Simulation summary

According to r2SCAN+rVV10, HF-adsorbed β-Si3N4(0001) (rearranged, initially clean, 0.7 molecules/nm²) (1.50 nm² cell) (remark: from a provisional projection) has an average F–Si ICOHP of added F bonded to 1 Si of -9.00 eV and a mean fluorine–silicon bond order (ICOBI) for added fluorine bound to 1 Si of 0.68.

At the r2SCAN+rVV10 level, NH2-functionalized reconstructed α-cristobalite SiO2(101) after adsorbing 2.5 HF per square nanometre (1.63 nm² cell) (remark: from a provisional projection; the surface is metastable, as it has a lower form) shows an average F–Si ICOHP of added F bonded to 1 Si of -8.98 eV and a mean fluorine–silicon bond order (ICOBI) for added fluorine bound to 1 Si of 0.66.

At the r2SCAN+rVV10 level, pristine 4H-SiC(11-20) slab after HF adsorption at 11.2 per nm² (1.07 nm² cell) (remark: a rebuilt layer, which a real surface needn't reach; from a provisional projection) shows an average F–Si ICOHP of added F bonded to 1 Si of -8.73 eV and a mean fluorine–silicon bond order (ICOBI) for added fluorine bound to 1 Si of 0.66.